Calculated properties

At the r²SCAN level, the Ni-decorated Σ5 (310)[001] symmetric tilt grain boundary in bcc Mo (substituting for Mo, 6.37 solute atoms per nm²) (remark: the solute changed the boundary's structure) shows a shortest Ni-Mo distance of 2.46 Å, a Bader charge of the Ni solute of -0.76 e and an expansion normal to the boundary, relative to the clean one of -0.50 Å.
According to PBEsol + Boltzmann transport with a constant mean free path, Hf9Ni11 (space group I4/m, #87) (r2SCAN structure) (remark: not checked against measurements) has a transverse orbital magnetoresistance Δρ/ρ (averaged over three axes, with field times mean free path at 100 T nm) of 4.7 %, a transverse orbital magnetoresistance Δρ/ρ (averaged over three axes, with field times mean free path at 1000 T nm) of 110 %, a longitudinal orbital magnetoresistance Δρ/ρ (averaged over three axes, with field times mean free path at 100 T nm) of 2.4 % and a longitudinal orbital magnetoresistance Δρ/ρ (averaged over three axes, with field times mean free path at 1000 T nm) of 35 %.
According to HSE06 on r2SCAN geometries, a Ga atom (bonded to 4 O; 3.74 Å from the defect) at an O vacancy (charge 0; the missing O was bonded to 4 In; nearest metals In at 1.6 Å, In at 2.0 Å, In at 2.2 Å, In at 2.6 Å and Ga at 3.7 Å) in amorphous indium gallium zinc oxide with an atomic ratio of In:Ga:Zn = 4:1:1 (remark: such values missed their lab check; a learned potential made the glass; it may ionize in a larger cell) has a quadrupole coupling C_Q of ⁷¹Ga of 14.1 MHz.
At the HSE level, ZrTe3 (space group P21/m, #11) (r2SCAN structure, axes b < a < c) (remark: without dispersion, so weakly bound layers or chains may lie too far apart) shows a mean Fermi velocity of 5.04 ×10⁵ m/s.
According to GGA-PBEsol, Ge-doped antipolar orthorhombic Pbca ZrO2 with 6.25% of the cation sites occupied by Ge (clamped to the polar phase's (001) plane at +3% biaxial strain, in its own lowest orientation, one quasi-random Zr30Ge2O64 cell) (remark: not checked against measurements) has a shortest edge of the pseudocubic cell of 4.885 Å, a middle edge of the pseudocubic cell of 5.184 Å and a longest edge of the pseudocubic cell of 5.437 Å.
According to HSE06 (partly with r2SCAN force constants) + T-matrix and Boltzmann transport, a C substitutional on Ga (C_Ga) in β-Ga2O3 (tetrahedral Ga site, charge +1, C relaxed off the site, no free-carrier scattering, 1e20 defects/cm³) (remark: the same calculation in r2SCAN missed its lab check on dopants that give free carriers; the longest shear waves are probably too slow) has a mean phonon-defect scattering rate from the mass change alone (1 THz) of 0.050 ns⁻¹.
At the ωB97M(2)//PBE0-D3(BJ) level, the gas-phase reaction V(NtBu)(NMe2)3 → V(NtBu)H(NMe2)2 + MeN=CH2 (remark: not checked against measurements) shows a reaction enthalpy at 298 K of 178.5 kJ/mol.
At the rev-vdW-DF2//r2SCAN+rVV10 level, the etch step (*O)4Si + HF(g) + NH3(g) → (*O)3SiF + *OH + NH3(g) (HF breaking the Si-O back bond, with NH3 as the proton's relay) on bare α-quartz SiO2(0001), closed by siloxane bridges (1.44 nm² cell) (remark: r2SCAN+rVV10 missed its lab check on barriers; the products lie above the transition state; the saddle covers only part of the step) shows an activation barrier (from the adsorbed state) of 0.11 eV and a transition-state energy (relative to the separated reactants) of -0.81 eV.
According to GGA-PBEsol, tungsten cluster (n = 4) on a bare theta-phase TaN(0001) substrate with an tantalum-terminated surface (lowest form found, unreacted with the surface) (remark: the same calculation in r2SCAN+rVV10 missed its lab check) has a binding energy per atom against isolated adatoms (positive if bound) of 0.81 eV, an energy to detach one atom as an isolated adatom of 1.47 eV, an energy per atom relative to the bulk metal of 1.16 eV, a binding energy per atom against free atoms (positive if bound) of 7.98 eV and an energy to split into adsorbed clusters of 2 and 2 atoms of 1.23 eV.
According to transition-state theory on r2SCAN+rVV10, tetrakis(dimethylamido)molybdenum adsorbed on bare Cu(111) (0.88 nm² cell) (remark: crowded by its periodic images) has a Arrhenius activation energy of molecular desorption (250 °C) of 1.76 eV, a log10 of the prefactor of molecular desorption in s⁻¹ (250 °C) of 21.6, a log10 of the rate constant of molecular desorption in s⁻¹ (150 °C) of 0.6, a log10 of the rate constant of molecular desorption in s⁻¹ (250 °C) of 4.7, a log10 of the rate constant of molecular desorption in s⁻¹ (350 °C) of 7.4 and a log10 of the rate constant of molecular desorption in s⁻¹ (450 °C) of 9.3.
At the ωB97M-V//ωB97X-D3(BJ) level, gaseous Mo(CO)4(CNMe) (name: tetracarbonyl(methyl isocyanide)molybdenum) (remark: not checked against measurements) shows a vertical electron affinity of 1.03 eV, an adiabatic electron affinity of 1.27 eV and an anion vertical detachment energy of 1.80 eV.
At the DFT-LDA level, Cd-doped, O-deficient tetragonal HfO2 (P42/nmc) with Cd on 3.12% of cation sites and compensating vacancies on 1.56% of O sites (stress-free, one quasi-random Hf31CdO63 cell) (remark: the same calculation in r2SCAN+rVV10 missed its lab check) shows an energy relative to the polar Pca21 phase of 50.8 meV per formula unit.
At the harmonic transition-state theory on optB88-vdW//rev-vdW-DF2 level, the reaction WO2Cl2* + Zn* → WO2Cl* + ZnCl* on W(110) (remark: the same calculation in rev-vdW-DF2 missed its lab check on barriers; only an estimate, as no saddle converged) shows a log10 of the backward rate constant in s⁻¹ (300 °C, per site at unit coverages) of 8.5.
According to HSE, the Σ9 (5 5 11)/(1 1 13)[1-10] asymmetric tilt grain boundary in diamond-cubic Si (remark: not checked against measurements; a lower structure may exist) has a grain boundary energy of 0.846 J/m².
At the HSE06-D3(BJ)//r2SCAN+rVV10 level, the etch step *GaF + HF(g) → *GaF-F + H (on 1 N) (HF splitting its H-F bond; once the site has reacted with 1 HF) on bare GaN(10-10) (0.99 nm² cell) shows a theoretical gap of the thin slab with its surface states (before the step) of 2.89 eV, a highest occupied level of the slab (before the step, relative to vacuum) of -6.83 eV and a lowest unoccupied level of the slab (before the step, relative to vacuum) of -3.94 eV.
At the scalar-relativistic PBE0 level, an isolated pair of neutral H and Ne atoms (lowest electronic state found, head-on collision, by centre-of-mass energy) (remark: not checked against measurements) shows a distance of closest approach (at 1000 eV) of 0.0887 Å.
At the HSE level, P21/c ZrO2 with 12.5% of the cations replaced by Y and 6.25% by Mo (stress-free, one quasi-random Zr26Y4Mo2O64 cell) (remark: not checked against measurements) shows a shortest edge of the pseudocubic cell of 5.176 Å, a middle edge of the pseudocubic cell of 5.210 Å and a longest edge of the pseudocubic cell of 5.361 Å.
At the r2SCAN-D4//ωB97X-D3(BJ) level, the gas-phase reaction e + MnH(CO)4 → Mn(CO)4 + H⁺ + 2e (remark: not checked against measurements; a ground state's spin is unsure) shows a thermochemical threshold energy at 0 K of 16.31 eV.
At the HSE level, the In-vacancy pair (In_Zn–V_Zn) in ZnO (charge +1, spin 1, about Cs symmetry, nucleus: In with 4 O at 1.99 to 2.14 Å, part of the defect, 4.57 Å from the atom with the most spin) (remark: the isotropic part lacks core polarization) shows a principal ¹¹⁵In hyperfine value (smallest in size) of -5.35 MHz, a principal ¹¹⁵In hyperfine value (middle in size) of -5.70 MHz and a principal ¹¹⁵In hyperfine value (largest in size) of -5.77 MHz.
According to PBE0-D3(BJ), the gas-phase reaction PH2I → PH + HI (remark: not checked against measurements) has a reaction enthalpy at 298 K of 242.0 kJ/mol and a reaction entropy at 298 K and 1 bar of 127 J/(mol K).
At the r2SCAN with half a core hole level, an O atom (neighbours Zn at 1.99 Å (which has 4 O), In at 2.15 Å (4 O), In at 2.18 Å (5 O), In at 2.34 Å (6 O); 1.94 Å from the defect) at an O vacancy (charge +2; the missing O was bonded to 2 In and 2 Zn; nearest metals Zn at 2.0 Å, In at 2.2 Å, In at 2.5 Å, Zn at 2.6 Å and Ga at 3.1 Å) in amorphous InGaZnO4 (remark: such values missed their lab check; a learned potential made the glass; includes a lasting rearrangement of the glass) shows a shift of the onset of the O K-edge absorption (relative to the same atom without the defect) of -0.12 eV and a shift of the centroid of the O K-edge absorption (relative to the same atom without the defect) of -0.27 eV.
At the HSE level, interstitial H near the interface of amorphous Al2O3 on amorphous InGaZn4O7 (2.2 Å into the amorphous InGaZn4O7 from interface 1, bonded to 1 O at charge +1, bonded to 2 Ga at charge -1) (remark: one site in one model; one charge is only metastable; this method missed its lab check) shows a transition level above valence band of amorphous Al2O3 (+1/-1) of 3.36 eV and a transition level below conduction band of amorphous Al2O3 (+1/-1) of 2.08 eV.
According to r2SCAN+rVV10, the reaction O-H* + MoF6 → O-MoF5* + HF on β-Si3N4(0001) with 6.0 OH and 6.0 NH per nm² (1.50 nm² cell) (remark: the slab has a lower form) has a H-F distance at the transition state (a bond that the reaction forms) of 1.14 Å, a Mo-O distance at the transition state (a bond that the reaction forms) of 2.01 Å, a O-H distance at the transition state (a bond that the reaction breaks) of 1.21 Å, a Mo-F distance at the transition state (a bond that the reaction breaks) of 2.34 Å, a lower bound on the transition state's imaginary frequency of 509 cm-1 and a zero-point correction to the transition-state energy (relative to the separated reactants) of -0.08 eV.
According to r²SCAN, an O atom (bonded to 1 In, 1 Ga and 2 Zn; 3.25 Å from the defect) at interstitial H (charge +1; as a hydroxyl; nearest metals Ga at 2.4 Å, Zn at 2.5 Å, Zn at 2.8 Å, Zn at 2.9 Å and Zn at 2.9 Å) in amorphous In-Ga-Zn oxide (In:Ga:Zn = 1:3:2) (remark: such values missed their lab check; a learned potential made the glass) has a quadrupole coupling C_Q of ¹⁷O of -3.64 MHz and a field-gradient asymmetry η of 0.58.